Calculated properties

We ran ωB97M-V/SMD//B3LYP-D4 with no outer waters on [Au(C3H3N2)2]⁻(aq) (linear, singlet, ligand bound by 2 ring N; ligand, in any protonation state: pyrazole) and found that its Wiberg bond order from Au to the ligand's ring N is 0.42.